First-principles data

compound & symmetry & method & average QTAIM charge of Pd [e] & average QTAIM charge of Pt [e] & average QTAIM charge of In [e] \\
\hline
Pd12Pt3In & P4/mmm & r²SCAN & -0.02 & -0.23 & 0.87 \\